Simulation summary

compound  system  functional  remark  oxygen-17 quadrupolar coupling C_Q [MHz]
amorphous InGaZnO4 (cooled at 3 K/ps)  O atom (bonded to 2 In and 2 Zn at 2.00 to 2.21 Å), defect-free, quenched sample 3  r²SCAN with semicore states  such values missed their lab check; a learned potential made the glass  3.03